First-principles data

[harmonic transition-state theory on rev-vdW-DF2] surface reaction COOH(ad) → CO(ad) + OH(ad) on Si-terminated MoSi₂(101̄1) (hexagonal phase) (remark: this method missed its lab check on barriers): lg(k_rev/s⁻¹) at 300 °C, site-normalised, unit coverages = -4.4
[harmonic transition-state theory on optB88-vdW//rev-vdW-DF2] reaction SiN(CH3)2* + H* → HN(CH3)2* + Si* on Si-terminated C54-TiSi2(111) (remark: the same calculation in rev-vdW-DF2 missed its lab check on barriers; the surface itself rearranges; the saddle is only one stage's, and another may be higher; DFT didn't follow the whole path): lg(k_rev/s⁻¹) at 300 °C, site-normalised, unit coverages = 5.8
[harmonic transition-state theory on RPBE//rev-vdW-DF2] H₂* + O* → OH* + H* over Mo(110) at an O precoverage of 10.7 per nm², slab cell with a surface area of 1.12 nm² (remark: the layer rearranges into a lower form than its reference; the layer has a lower arrangement that the search missed; the layer rearranges into a higher form than its reference, and a lower one may exist): lg(k_rev/s⁻¹) at 300 °C, site-normalised, unit coverages = 0.1
[harmonic transition-state theory on r2SCAN+rVV10//rev-vdW-DF2] elementary step Mo(NH₂)I₃* → Mo(NH₂)I₂* + I* on β-Mo₂N(001) (Mo/N termination) (remark: the same calculation in rev-vdW-DF2 missed its lab check on barriers; the program warned about an electronic state; may include the slab's own magnetism; further bonds break past the saddle): lg(k_rev/s⁻¹) at 300 °C, site-normalised, unit coverages = 8.8
[harmonic transition-state theory on r2SCAN+rVV10//rev-vdW-DF2] surface reaction RuI(ads) → Ru(ads) + I(ads) on Ru(0001) (remark: the same calculation in rev-vdW-DF2 missed its lab check on barriers; an earlier saddle may be higher): lg(k_rev/s⁻¹) at 300 °C, site-normalised, unit coverages = 7.7
[harmonic transition-state theory on RPBE//rev-vdW-DF2] reaction Rh(cod)(Cp)* → Rh(cyclo[CCH2CH2CHCHCH2CH2CH])(Cp)* + H* on Rh(211), cod: 1,5-cyclooctadiene: lg(k_rev/s⁻¹) at 300 °C, site-normalised, unit coverages = -6.5, log10 of the reactive sticking coefficient at 300 °C = -9.3
[harmonic transition-state theory on rev-vdW-DF2] reaction CuI* → Cu* + I* on Al-terminated θ-CuAl2(001) precovered with 10.9 Al per nm², slab cell with a surface area of 1.46 nm² (remark: this method missed its lab check on clean surfaces' barriers; the saddle has no imaginary mode on a rigid slab): lg(k_rev/s⁻¹) at 300 °C, site-normalised, unit coverages = 7.9, log10 of the reactive sticking coefficient at 300 °C = 0.0
[harmonic transition-state theory on RPBE//rev-vdW-DF2] elementary step Ti(CH₃)Cl₂* + AlH₃Cl* → TiH(CH₃)Cl₂* + AlH₂Cl* on the Al-terminated (110) surface of γ-TiAl (remark: a bond is so stretched that an adsorbate may be little more than its pieces; no saddle, as the path falls straight to the products): lg(k_rev/s⁻¹) at 300 °C, site-normalised, unit coverages = 9.6